Computed values

compound; system; functional; WBI of the Hf–O bond to the leaving group; IAO-derived charge of the hafnium center [e]; IAO atomic charge on the departing O atom [e]
third intermediate in the aqueous cleavage of the Hf-O bond of Hf(OH)3-OZr(OH)3 (a cluster model of doped or mixed HfO2) by H3PO4; "3 further explicit waters, etchant at 1 mol/L, a path on which the metal first binds the new group; at this point: with the bond whole and a new group other than water on the metal"; ωB97M-V/SMD//B3LYP-D4; 0.48; 1.74; -0.82